| crystal | system | method | remark | Gd-C bond length (3 nearest C atoms) [Å] | Gd–C bond-stretching stiffness for each of the 3 C atoms closest to Gd [eV/Å²] | 4th shortest Gd–C interatomic distance [Å] | bond-stretching force constant k between Gd and its 4th closest C atom [eV/Å²] |
|---|---|---|---|---|---|---|---|
| 4H-SiC | substitutional gadolinium impurity at the silicon site (Gd_Si), 4H, Si(k) site, q = -1 | HSE06 | from a small supercell, whose images affect the defect strongly | 2.20 | 13.6 | 2.24 | 11.7 |